Simulation summary

At the r2SCAN+rVV10 level, N-terminated tungsten carbide-structured TaN (0001) covered by Cu (001) shows a reversible work per unit area to separate the interface into two free surfaces of 3.18 J m-2, a metal–substrate work of adhesion W_a (not exceeding 2σ_metal) of 3.18 J m-2, a contact angle of 54.9 ° and an interfacial separation of 1.68 Å.